Calculated properties

NaCd30MoTe24Se8 in Cmm2
functional: r²SCAN+rVV10
net moment: 0.00 μB/atom

CuV$_{13}$Mo$_{14}$O$_{77}$ in R3
functional: r²SCAN+rVV10
net moment: 0.00 μB/atom

NaLaTi$_2$O$_6$ in Pmn2$_1$
functional: r²SCAN
net moment: 0.00 μB/atom

TaNb$_2$Pb in P4/nmm
functional: r²SCAN
net moment: 0.00 μB/atom